## Ta3B2 (P4/mbm)
LDA results
density of states within about 0.4 eV of the Fermi level: 0.293 states/eV per atom